| crystal | symmetry | method | remark | formation energy referenced to the I41/amd phases of Y2O and Y2N [meV atom⁻¹] |
|---|---|---|---|---|
| Y8ON3 | C222 | optPBE-vdW | doubtful: it includes the strain energy of another functional's geometry | -12.39 |
| Y8O3N | C222, orthorhombic | optPBE-vdW | doubtful: it includes the strain energy of another functional's geometry | -12.10 |